Crystal  Case  Theory  Remark  Result
two-atom system of uncharged Nb and Xe in free space  lowest electronic state found, head-on collision, by centre-of-mass energy  scalar-relativistic LDA  not checked against measurements  distance of closest approach (at 1 eV) 2.272 Å; distance of closest approach (at 3 eV) 2.103 Å; distance of closest approach (at 10 eV) 1.850 Å; distance of closest approach (at 30 eV) 1.576 Å; distance of closest approach (at 100 eV) 1.260 Å; distance of closest approach (at 300 eV) 0.974 Å
two-atom system of uncharged In and Hf in free space  lowest electronic state found, head-on collision, by centre-of-mass energy  scalar-relativistic Hartree-Fock  not checked against measurements; lacks spin-orbit coupling, which matters here  distance of closest approach (at 1 eV) 2.371 Å; distance of closest approach (at 3 eV) 2.162 Å; distance of closest approach (at 10 eV) 1.865 Å; distance of closest approach (at 30 eV) 1.553 Å; distance of closest approach (at 100 eV) 1.234 Å
neutral W atom interacting with a second neutral W atom in vacuum  lowest electronic state found, head-on collision, by centre-of-mass energy  scalar-relativistic PBE0  not checked against measurements; lacks spin-orbit coupling, which matters here  distance of closest approach (at 1 eV) 1.705 Å; distance of closest approach (at 3 eV) 1.656 Å; distance of closest approach (at 10 eV) 1.546 Å; distance of closest approach (at 30 eV) 1.394 Å; distance of closest approach (at 100 eV) 1.184 Å
two-atom system of uncharged Na and Tc in free space  lowest electronic state found, head-on collision, by centre-of-mass energy  scalar-relativistic ωB97M-V  not checked against measurements  distance of closest approach (at 1 eV) 2.036 Å; distance of closest approach (at 3 eV) 1.827 Å; distance of closest approach (at 10 eV) 1.514 Å; distance of closest approach (at 30 eV) 1.250 Å; distance of closest approach (at 100 eV) 0.955 Å; distance of closest approach (at 300 eV) 0.702 Å
two-atom system of uncharged W and Tl in free space  lowest electronic state found, head-on collision, by centre-of-mass energy  scalar-relativistic Hartree-Fock  not checked against measurements; lacks spin-orbit coupling, which matters here  distance of closest approach (at 1 eV) 2.422 Å; distance of closest approach (at 3 eV) 2.201 Å; distance of closest approach (at 10 eV) 1.910 Å; distance of closest approach (at 30 eV) 1.615 Å; distance of closest approach (at 100 eV) 1.295 Å
two-atom system of uncharged F and Rh in free space  lowest electronic state found, head-on collision, by centre-of-mass energy  scalar-relativistic LDA  not checked against measurements  distance of closest approach (at 1000 eV) 0.4638 Å; distance of closest approach (at 3000 eV) 0.3031 Å
two-atom system of uncharged Se and Pd in free space  lowest electronic state found, head-on collision, by centre-of-mass energy  scalar-relativistic Hartree-Fock  not checked against measurements  distance of closest approach (at 1 eV) 1.911 Å; distance of closest approach (at 3 eV) 1.796 Å; distance of closest approach (at 10 eV) 1.595 Å; distance of closest approach (at 30 eV) 1.374 Å; distance of closest approach (at 100 eV) 1.119 Å; distance of closest approach (at 300 eV) 0.891 Å
two-atom system of uncharged Kr and Os in free space  lowest electronic state found, head-on collision, by centre-of-mass energy  scalar-relativistic r2SCAN  not checked against measurements; lacks spin-orbit coupling, which matters here  distance of closest approach (at 1 eV) 2.304 Å; distance of closest approach (at 3 eV) 2.029 Å; distance of closest approach (at 10 eV) 1.723 Å; distance of closest approach (at 30 eV) 1.461 Å; distance of closest approach (at 100 eV) 1.180 Å